DFT results

* rock-salt lead(II) selenide, free carriers (electrons): HSE06 with spin–orbit coupling 600 K Seebeck coefficient when doped to 1e+18 carriers per cubic centimeter -88 uV/K, 600 K Seebeck coefficient when doped to 1e+19 carriers per cubic centimeter -187 uV/K, 600 K Seebeck coefficient when doped to 1e+20 carriers per cubic centimeter -93 uV/K
* Na2CaP2O7 (P-1), electrons: r2SCAN with spin–orbit coupling 600 K Seebeck coefficient when doped to 1e+18 carriers per cubic centimeter -502 uV/K, 600 K Seebeck coefficient when doped to 1e+19 carriers per cubic centimeter -306 uV/K, 600 K Seebeck coefficient when doped to 1e+20 carriers per cubic centimeter -130 uV/K
* Ba2 Bi1 Ca2 O1 Sb1 (I4mm, tetragonal), holes in the valence band: HSE06 with spin–orbit coupling 600 K Seebeck coefficient when doped to 1e+18 carriers per cubic centimeter 365 uV/K, 600 K Seebeck coefficient when doped to 1e+19 carriers per cubic centimeter 256 uV/K, 600 K Seebeck coefficient when doped to 1e+20 carriers per cubic centimeter 89 uV/K
* In1 Se2 (C2/m, monoclinic), holes in the valence band: HSE06 with spin–orbit coupling 600 K Seebeck coefficient when doped to 1e+18 carriers per cubic centimeter 611 uV/K, 600 K Seebeck coefficient when doped to 1e+19 carriers per cubic centimeter 413 uV/K, 600 K Seebeck coefficient when doped to 1e+20 carriers per cubic centimeter 221 uV/K, 600 K Seebeck coefficient when doped to 1e+21 carriers per cubic centimeter 69 uV/K
* Ca4 N12 P6 S1 (I-43m, cubic), free carriers (electrons): HSE06 with spin–orbit coupling 600 K Seebeck coefficient when doped to 1e+18 carriers per cubic centimeter -513 uV/K, 600 K Seebeck coefficient when doped to 1e+19 carriers per cubic centimeter -318 uV/K, 600 K Seebeck coefficient when doped to 1e+20 carriers per cubic centimeter -149 uV/K, 600 K Seebeck coefficient when doped to 1e+21 carriers per cubic centimeter -43 uV/K
* BaGe4O9 (P321), holes: HSE06 with spin–orbit coupling 600 K Seebeck coefficient when doped to 1e+18 carriers per cubic centimeter 800 uV/K, 600 K Seebeck coefficient when doped to 1e+19 carriers per cubic centimeter 601 uV/K, 600 K Seebeck coefficient when doped to 1e+20 carriers per cubic centimeter 403 uV/K, 600 K Seebeck coefficient when doped to 1e+21 carriers per cubic centimeter 202 uV/K
* Ag1 B1 Ge1 O4 (I-4, tetragonal), holes in the valence band: r2SCAN with spin–orbit coupling 600 K Seebeck coefficient when doped to 1e+18 carriers per cubic centimeter 834 uV/K, 600 K Seebeck coefficient when doped to 1e+19 carriers per cubic centimeter 636 uV/K, 600 K Seebeck coefficient when doped to 1e+20 carriers per cubic centimeter 438 uV/K, 600 K Seebeck coefficient when doped to 1e+21 carriers per cubic centimeter 240 uV/K
* As1 Cd1 Ge1 P1 (Cc, monoclinic), holes in the valence band: HSE06 with spin–orbit coupling 600 K Seebeck coefficient when doped to 1e+18 carriers per cubic centimeter 512 uV/K, 600 K Seebeck coefficient when doped to 1e+19 carriers per cubic centimeter 324 uV/K, 600 K Seebeck coefficient when doped to 1e+20 carriers per cubic centimeter 178 uV/K, 600 K Seebeck coefficient when doped to 1e+21 carriers per cubic centimeter 81 uV/K
* zirconium nitride iodide (R-3m, rhombohedral), holes in the valence band: r2SCAN with spin–orbit coupling (remark: The undoped crystal's own electrons and holes change the coefficient by 10 μV/K or more up to 10¹⁸ per cm³ at 600 K and up to 10¹⁹ at 900 K, and the second set's often at heavier doping and lower temperature too. Those values hang on the gap, and on giving electrons and holes the same relaxation time. r2SCAN usually makes a gap too narrow. HSE06 gives these bands a gap of 1.07 eV) 600 K Seebeck coefficient when doped to 1e+18 carriers per cubic centimeter 471 uV/K, 600 K Seebeck coefficient when doped to 1e+19 carriers per cubic centimeter 336 uV/K, 600 K Seebeck coefficient when doped to 1e+20 carriers per cubic centimeter 156 uV/K, 600 K Seebeck coefficient when doped to 1e+21 carriers per cubic centimeter 47 uV/K
* strontium dialuminate (Pmn21, orthorhombic), holes in the valence band: r2SCAN with spin–orbit coupling (remark: The holes are so heavy that they may hop rather than move in bands, which the calculation assumes) 600 K Seebeck coefficient when doped to 1e+18 carriers per cubic centimeter 810 uV/K, 600 K Seebeck coefficient when doped to 1e+19 carriers per cubic centimeter 612 uV/K, 600 K Seebeck coefficient when doped to 1e+20 carriers per cubic centimeter 414 uV/K, 600 K Seebeck coefficient when doped to 1e+21 carriers per cubic centimeter 218 uV/K
* TiSn7O16 (Immm), holes: r2SCAN with spin–orbit coupling 600 K Seebeck coefficient when doped to 1e+18 carriers per cubic centimeter 644 uV/K, 600 K Seebeck coefficient when doped to 1e+19 carriers per cubic centimeter 446 uV/K, 600 K Seebeck coefficient when doped to 1e+20 carriers per cubic centimeter 252 uV/K, 600 K Seebeck coefficient when doped to 1e+21 carriers per cubic centimeter 88 uV/K
* α-NaVO3 (C2/c), holes: r2SCAN with spin–orbit coupling (remark: The holes are so heavy that they may hop rather than move in bands, which the calculation assumes) 600 K Seebeck coefficient when doped to 1e+18 carriers per cubic centimeter 815 uV/K, 600 K Seebeck coefficient when doped to 1e+19 carriers per cubic centimeter 617 uV/K, 600 K Seebeck coefficient when doped to 1e+20 carriers per cubic centimeter 418 uV/K, 600 K Seebeck coefficient when doped to 1e+21 carriers per cubic centimeter 222 uV/K
* Lu2Ge2O7 (P41212), electrons: r2SCAN with spin–orbit coupling 600 K Seebeck coefficient when doped to 1e+18 carriers per cubic centimeter -472 uV/K, 600 K Seebeck coefficient when doped to 1e+19 carriers per cubic centimeter -277 uV/K, 600 K Seebeck coefficient when doped to 1e+20 carriers per cubic centimeter -110 uV/K
* Ga1 O3 Sc1 (P63cm, hexagonal), free carriers (electrons): r2SCAN with spin–orbit coupling 600 K Seebeck coefficient when doped to 1e+18 carriers per cubic centimeter -478 uV/K, 600 K Seebeck coefficient when doped to 1e+19 carriers per cubic centimeter -283 uV/K, 600 K Seebeck coefficient when doped to 1e+20 carriers per cubic centimeter -117 uV/K
* AgSb(PO4)2 (P-3), electrons: r2SCAN with spin–orbit coupling 600 K Seebeck coefficient when doped to 1e+18 carriers per cubic centimeter -506 uV/K, 600 K Seebeck coefficient when doped to 1e+19 carriers per cubic centimeter -310 uV/K, 600 K Seebeck coefficient when doped to 1e+20 carriers per cubic centimeter -134 uV/K
* Ag1 O8 S2 Sb1 (R-3, rhombohedral), holes in the valence band: HSE06 with spin–orbit coupling 600 K Seebeck coefficient when doped to 1e+18 carriers per cubic centimeter 823 uV/K, 600 K Seebeck coefficient when doped to 1e+19 carriers per cubic centimeter 625 uV/K, 600 K Seebeck coefficient when doped to 1e+20 carriers per cubic centimeter 426 uV/K, 600 K Seebeck coefficient when doped to 1e+21 carriers per cubic centimeter 223 uV/K
* strontium pyroniobate (C2/m, monoclinic), holes in the valence band: HSE06 with spin–orbit coupling 600 K Seebeck coefficient when doped to 1e+18 carriers per cubic centimeter 738 uV/K, 600 K Seebeck coefficient when doped to 1e+19 carriers per cubic centimeter 540 uV/K, 600 K Seebeck coefficient when doped to 1e+20 carriers per cubic centimeter 345 uV/K, 600 K Seebeck coefficient when doped to 1e+21 carriers per cubic centimeter 171 uV/K
* Ba2 O7 Ta2 (Cmcm, orthorhombic), free carriers (electrons): r2SCAN with spin–orbit coupling 600 K Seebeck coefficient when doped to 1e+18 carriers per cubic centimeter -664 uV/K, 600 K Seebeck coefficient when doped to 1e+19 carriers per cubic centimeter -466 uV/K, 600 K Seebeck coefficient when doped to 1e+20 carriers per cubic centimeter -274 uV/K, 600 K Seebeck coefficient when doped to 1e+21 carriers per cubic centimeter -119 uV/K
* F5 Sb1 Sr1 (Pbcm, orthorhombic), free carriers (electrons): HSE06 with spin–orbit coupling 600 K Seebeck coefficient when doped to 1e+18 carriers per cubic centimeter -618 uV/K, 600 K Seebeck coefficient when doped to 1e+19 carriers per cubic centimeter -422 uV/K, 600 K Seebeck coefficient when doped to 1e+20 carriers per cubic centimeter -238 uV/K, 600 K Seebeck coefficient when doped to 1e+21 carriers per cubic centimeter -88 uV/K
* ZnSnO2 (C2/m), holes: r2SCAN with spin–orbit coupling 600 K Seebeck coefficient when doped to 1e+18 carriers per cubic centimeter 778 uV/K, 600 K Seebeck coefficient when doped to 1e+19 carriers per cubic centimeter 580 uV/K, 600 K Seebeck coefficient when doped to 1e+20 carriers per cubic centimeter 382 uV/K, 600 K Seebeck coefficient when doped to 1e+21 carriers per cubic centimeter 187 uV/K
* α-Bi2O2(SeO3), free carriers (electrons): HSE06 with spin–orbit coupling 600 K Seebeck coefficient when doped to 1e+18 carriers per cubic centimeter -636 uV/K, 600 K Seebeck coefficient when doped to 1e+19 carriers per cubic centimeter -438 uV/K, 600 K Seebeck coefficient when doped to 1e+20 carriers per cubic centimeter -244 uV/K, 600 K Seebeck coefficient when doped to 1e+21 carriers per cubic centimeter -71 uV/K
* zirconium(I) chloride (R-3m, rhombohedral), holes in the valence band: r2SCAN with spin–orbit coupling (remark: The undoped crystal's own electrons and holes change the coefficient by 10 μV/K or more up to 10²⁰ per cm³ at 300 K, up to 10²⁰ at 600 K and up to 10²¹ at 900 K, and the second set's often at heavier doping and lower temperature too. Those values, of which some even have their sign reversed, hang on the overlap, and on giving electrons and holes the same relaxation time. r2SCAN can close a real gap. HSE06 gives these bands no gap) 600 K Seebeck coefficient when doped to 1e+18 carriers per cubic centimeter -44 uV/K, 600 K Seebeck coefficient when doped to 1e+19 carriers per cubic centimeter -43 uV/K, 600 K Seebeck coefficient when doped to 1e+20 carriers per cubic centimeter -37 uV/K, 600 K Seebeck coefficient when doped to 1e+21 carriers per cubic centimeter 24 uV/K
* Cd2 S1 Te1 (I-42d, tetragonal), holes in the valence band: r2SCAN with spin–orbit coupling 600 K Seebeck coefficient when doped to 1e+18 carriers per cubic centimeter 596 uV/K, 600 K Seebeck coefficient when doped to 1e+19 carriers per cubic centimeter 401 uV/K, 600 K Seebeck coefficient when doped to 1e+20 carriers per cubic centimeter 224 uV/K, 600 K Seebeck coefficient when doped to 1e+21 carriers per cubic centimeter 91 uV/K
* SrCaSb (I4/mmm), holes: r2SCAN with spin–orbit coupling (remark: The undoped crystal's own electrons and holes change the coefficient by 10 μV/K or more up to 10¹⁸ per cm³ at 300 K, up to 10²⁰ at 600 K and up to 10²¹ at 900 K, and the second set's often at heavier doping and lower temperature too. Those values, of which some even have their sign reversed, hang on the gap, and on giving electrons and holes the same relaxation time. r2SCAN usually makes a gap too narrow. HSE06 gives these bands a gap of 0.59 eV) 600 K Seebeck coefficient when doped to 1e+18 carriers per cubic centimeter -225 uV/K, 600 K Seebeck coefficient when doped to 1e+19 carriers per cubic centimeter -138 uV/K, 600 K Seebeck coefficient when doped to 1e+20 carriers per cubic centimeter 258 uV/K, 600 K Seebeck coefficient when doped to 1e+21 carriers per cubic centimeter 118 uV/K